Simulation summary

1. adsorbed SiClF$_{3}$ on Co/Si-terminated CoSi$_{2}$(110): rev-vdW-DF2 (remark: this method missed its lab check) adsorption energy, with more negative values meaning stronger binding -0.29 eV, E$_{f}$ (vs. HF(g), SiH$_{4}$(g), HCl(g), H$_{2}$(g)) -4.93 eV
2. SiH2I2 adsorbed on Si-terminated MnP-type RhSi(011) (axes b < a < c) precovered with 4.4 PF3 per nm², supercell area of 1.58 nm²: r2SCAN+rVV10//rev-vdW-DF2 (remark: the same calculation in rev-vdW-DF2 missed its lab check on clean surfaces) adsorption energy, with more negative values meaning stronger binding -0.42 eV